We ran r2SCAN with HSE06 band edges on F on O's site in reidite (ZrSiO4) (space group I41/a) (remark: further charges may be stable) and found that its ε(+1/0) − E_v is 4.76 eV and its E_c − ε(+1/0) is 1.22 eV.